{"compound": "Cs2CeCl6", "space_group": "P-3m1", "system": "(10-10) surface, ending in CsCl over 2 Cl", "method": "r2SCAN+rVV10", "shift of the outer Cl atoms toward the vacuum, relative to the slab midplane [angstrom]": -0.02, "shift of the outer Cs atoms toward the vacuum, relative to the slab midplane [angstrom]": -0.28}